Calculated properties

Q: What does r²SCAN+rVV10 give for the reaction Si-O + H2 → Si-H + H-O of one molecule with one Si-O bond in amorphous SiO2 (at one 1.65 Å bond picked for a low transition state, with the attacked Si bonded to 4 O, and the leaving O to 2 Si at an angle of 157° to the bond) (remark: barely checked against measurements; a learned potential made the glass; probably about 0.2 eV too low, to judge by coupled cluster on molecules)?
A: The barrier height ΔE‡ relative to the infinitely separated molecule and glass is 1.96 eV and the activation barrier ΔE‡ referenced to the molecule's most stable precursor state at the bond is 1.89 eV.

Task: estimate the rev-vdW-DF2 result for the reaction RhCp(CO)2* → RhCp(CO)* + CO* on Rh(111) precovered with 3.8 NH per nm² (supercell area of 1.57 nm²) (remark: this method missed its lab check on clean surfaces' barriers).
Answer: Ea from the adsorbed reactant 0.28 eV, ETS relative to the gas-phase reactant -2.60 eV and change in transition-state energy from the clean surface, with both energies relative to the gas 0.53 eV

Q: What does r²SCAN+rVV10 give for SiMe3(NHSiMe3) adsorbed on bare monoclinic ZrO2(-111) (coverage 0.75 per nm², intact) (remark: at best metastable, as a reacted form is lower in r2SCAN+rVV10)?
A: The net charge of the adsorbed species by Bader partitioning is 0.05 e and the ΔE_vac on adsorption is -0.76 eV.

Task: estimate the TASK on r²SCAN geometries result for InGaZnO4 (R3m) with Al on 11.1% of the In sites (1.4×10²¹ cm⁻³) (crystal with Ga and Zn in separate layers, periodic array of neutral dopants, at the undoped r2SCAN lattice, no spin-orbit coupling) (remark: not checked against measurements).
Answer: host-band free-carrier count per dopant 0.00

Q: What does B2GP-PLYP-D3(BJ)//ωB97X-D3(BJ) give for the gas-phase dissociative electron attachment e⁻ + IrCp(PH3) → Ir(PH3) + Cp⁻ (remark: not checked against measurements)?
A: The thermodynamic threshold energy at 0 K is 1.46 eV.

Q: What does DFT-r2SCAN give for the Ta_Si defect in MoSi2 in #139 (rich limits from the elemental reference phases or the onset of spontaneous vacancy formation, neglecting secondary compound phases) (remark: not checked against measurements; may not be converged with the cell's size)?
A: The dissolution energy of Ta from bulk Ta (Mo-rich) is 1.62 eV and the dissolution energy of Ta from bulk Ta (Si-rich) is 2.32 eV.

Task: estimate the HSE06 (relaxed in HSE06) result for H_i in a-In-Ga-Zn-O (In:Ga:Zn = 3:1:1) (simulation cell of 168 atoms, sample ID 2) (remark: a learned potential made the glass; not checked against measurements; the RPA puts such levels lower in energy).
Answer: (+1/-1) transition level below the conduction band minimum (most stable site for each charge state, hydride only for charge -1) -1.05 eV and thermodynamic (+1/-1) level measured downwards from the conduction band minimum, with the site optimized separately for each charge state -0.81 eV

Task: estimate the ωB97M-V//ωB97X-D3(BJ) result for the gas-phase dissociation PCl2(OiPr)⁻ → PCl(OiPr) + Cl⁻ (remark: not checked against measurements).
Answer: energy change on dissociation at 0 K 0.82 eV

Q: What does optB88-vdW//rev-vdW-DF2 give for the dissociation step Al(L)Cl* → Al(L)* + Cl* (L = N,N'-dimethylacetamidinate) on the Al/Rh-terminated RhAl(110) slab (Me-amd: N,N'-dimethylacetamidinate) (remark: the same calculation in rev-vdW-DF2 missed its lab check)?
A: The Ea from the adsorbed reactant is 0.42 eV.

Q: What does r²SCAN+rVV10 give for Hf0.5Zr0.5O2 in the polar orthorhombic phase (space group Pca2_1, No. 29) with uncompensated V_O on 1.56% of O sites ((001) film, εxx = εyy = -2%, single SQS cell (Hf16Zr16O63), lowest unconstrained switching pathway found, 32 f.u. switched) (remark: not checked against measurements; the path passes a structure below both polar states; a path that begins at a vacancy wasn't tried)?
A: The switching barrier Eb is 32.1 meV per formula unit.

Q: What does r²SCAN+rVV10 give for a C atom (in C3H6O2; bonded to 2 H and 2 C) of reacted EtCOOH (inserted into a surface Si-Si bond) on Si(100)-(2×1):H,OH with one of each on every dimer and all OH along the same edge of the row (surface coverage 0.85 nm⁻²) (remark: other products may be lower)?
A: The C-H bond distance is 1.10 Å, the bonded C–C distance is 1.52 Å and the vertical position with respect to the top non-H surface atom prior to adsorption is 1.4 Å.

Q: What does r²SCAN+rVV10//rev-vdW-DF2 give for the Al(C2H5)3* + CoCl2* → Al(C2H5)3Cl* + CoCl* step on the (110) surface of CoAl with mixed Al/Co termination (remark: this method puts whole depositions too far uphill; the energy of spin polarization is rev-vdW-DF2's; the program warned about an electronic state; the slab's lower magnetic state isn't used)?
A: The reaction energy relative to isolated adsorbed species, without coadsorbate interactions is -0.18 eV.

Q: What does DFT-r2SCAN give for antipolar orthorhombic HfO2 (space group Pbca) in which gadolinium and scandium substitute for 3.12% and 3.12% of the cations, respectively, and 1.56% of the oxygen sites are left empty to compensate (stress-free, Hf30GdScO63 SQS supercell, one configuration) (remark: not checked against measurements)?
A: The energy relative to the polar orthorhombic Pca2_1 phase is -14.1 meV per formula unit.

Q: What does transition-state theory on CCSD(T)//ωB97M-V give for the gas-phase reaction Ta(O)Et3 → Ta(O)HEt2 + C2H4 (remark: not checked against measurements; the saddle lies below the separated products)?
A: The log10(k∞/s⁻¹) at 200 °C is -2.0, the log10(k∞/s⁻¹) at 300 °C is 0.4 and the log10(k∞/s⁻¹) at 400 °C is 2.1.

Q: What does r²SCAN on HSE06 geometries give for the Hf_i defect in monoclinic HfO2 in #14 (charge -1, spin 1/2, about C1 symmetry, nucleus: Hf with 7 O at 2.08 to 2.32 Å and 1 Hf at 2.61 Å, 2.61 Å from the atom with the most spin) (remark: hardly checked against measurements for such a metal; the orbital term is left out, and may be large; the isotropic part lacks core polarization)?
A: The isotropic hyperfine coupling constant of ¹⁷⁷Hf is -10.5 MHz and the b(¹⁷⁷Hf) in A∥ = a + 2b is 3.59 MHz.

Task: estimate the r²SCAN + Boltzmann transport with a constant mean free path result for h-ZrRuAs (relaxed using the r2SCAN functional) (remark: this method missed its lab check; so anisotropic that a polycrystal's value can lie far from the mean).
Answer: 1/(e·abs(mean RH)) at 295 K 0.927 ×10²² cm⁻³ and Hall mobility at 295 K divided by the mean free path in nm 4.20 cm² V⁻¹ s⁻¹